Simulation summary

unsupported 3-cation-layer (001) slab cleaved from ferroelectric o-Hf<sub>0.5</sub>Zr<sub>0.5</sub>O<sub>2</sub> (Pca21), polarization along c, alternating Hf and Zr planes, 1×2 supercell, 1 O²⁻ moved from the negative to the positive surface per 53 Å² cell; r²SCAN on r²SCAN+rVV10 geometries (remark: not checked against measurements; it may have no barrier to the lower form; only metastable); E<sub>surf</sub> (mean of both faces) 2.0 J m⁻²; energy with respect to the bulk monoclinic (P21/c) phase 1151.5 meV per cation; ΔE<sub>vac</sub> (P+ surface minus P− surface) 0.76 eV
freestanding nanosheet of polar Pmn2_1-phase HfO<sub>2</sub> with (010) faces and 6 cation layers, indexing cell 3.4 Å × 5.1 Å × 3.8 Å, H<sub>2</sub>O uptake of 1 per 26 Å² per side; HSE06 on r²SCAN+rVV10 geometries (remark: the same calculation in r2SCAN+rVV10 missed its lab check); E<sub>surf</sub> (mean of both faces, relative to the crystal and free H2O at 0 K) 0.4 J m⁻²; integral adsorption energy per H<sub>2</sub>O, starting from the uncovered film (negative for exothermic uptake) -0.765 eV
unsupported w-AlN(0001) film (P6_3mc, 2 cation layers), 2×2 lateral cell of 33 Å², positive face decorated with OH⁻ and negative face with H⁺, 3 per face per cell; PBEsol on r²SCAN+rVV10 geometries (remark: not checked against measurements; it may have no barrier to the lower form; only metastable); E<sub>surf</sub> (mean of both faces, relative to the crystal and free H2O at 0 K) 0.1 J m⁻²; energy above the bulk hexagonal wurtzite phase (P63mc) plus free H<sub>2</sub>O at 0 K 35.2 meV per cation
free-standing (10-11) film of hexagonal La<sub>2</sub>O<sub>3</sub>, space group P-3m1, 6 cation layers thick, planes indexed in a 3.9 × 3.9 × 6.1 Å lattice, (2×1) surface mesh, loading of 5 H<sub>2</sub>O/55 Å² on each face; one-shot HSE06 on r²SCAN+rVV10 orbitals and geometries (remark: the same calculation in r2SCAN+rVV10 missed its lab check); E<sub>surf</sub> (mean of both faces, relative to the crystal and free H2O at 0 K) -0.8 J m⁻²; integral adsorption energy per H<sub>2</sub>O, starting from the uncovered film (negative for exothermic uptake) -1.387 eV
Ti in P6<sub>3</sub>/mmc, (11-27) face, miscut from (0001), without reconstruction; PBEsol (remark: not checked against measurements); E<sub>surf</sub> 2.3 J m⁻² [measured: Ti (Im-3m): mean surface energy = 1.7 J/m² (high temperature, near melting point)]
unsupported (010) nanosheet of 9 cation layers taken from the θ polymorph of Al<sub>2</sub>O<sub>3</sub> (C2/m), Miller indices referred to a 11.8 × 2.9 × 5.6 Å cell, clean surface; r²SCAN on r²SCAN+rVV10 geometries (remark: not checked against measurements); E<sub>surf</sub> (mean of both faces) 1.9 J m⁻²; energy relative to bulk α-corundum (R-3c) 479.6 meV per cation
free-standing rutile (P42/mnm) GeO<sub>2</sub>(101) slab with 6 cation layers, 2×1 surface cell, 1 × (3 oxygen atoms replaced by 2 nitrogen atoms) on each face per 46 Å² cell; r²SCAN on r²SCAN+rVV10 geometries (remark: not checked against measurements); E<sub>surf</sub> (mean of both faces, relative to the crystal and free NH3 and H2O at 0 K) 2.5 J m⁻²; energy above bulk rutile (P42/mnm) plus free NH<sub>3</sub> and H<sub>2</sub>O at 0 K 605.9 meV per cation; reaction energy per 3 O replaced by 2 N in the bare film, consuming NH<sub>3</sub> and releasing H<sub>2</sub>O (negative if favorable) 2.091 eV; abs. face-to-face vacuum-level offset 0.00 eV
Pt in Fm-3m, (354) face, miscut from (111), without reconstruction; RPBE on rescaled PBEsol geometries (remark: not checked against measurements); E<sub>surf</sub> 1.4 J m⁻² [measured: Pt (Fm-3m): mean surface energy = 2.28 J/m² (polycrystal)]
free-standing β-Ga<sub>2</sub>O<sub>3</sub> (010) slab (C2/m phase) with 10 cation layers, Miller indices referred to a 12.2 × 3.0 × 5.8 Å cell, under -2% biaxial strain, clean surfaces; r²SCAN+rVV10 (remark: not checked against measurements); E<sub>surf</sub> (mean of both faces, relative to the equally strained crystal) 1.8 J m⁻²; energy relative to the bulk β (C2/m) phase without strain 392.3 meV per cation